Task: estimate the HSE06 on r²SCAN geometries result for a Ga atom (bonded to 4 O at 1.81 to 1.92 Å) in underdense amorphous InGaZnO4 of density 4.75 g/cm³ (pristine structure from quench run 1) (remark: such values missed their lab check; a learned potential made the glass; the sign means little, as η is near 1).
Answer: ⁷¹Ga NMR quadrupolar coupling parameter C_Q 18.1 MHz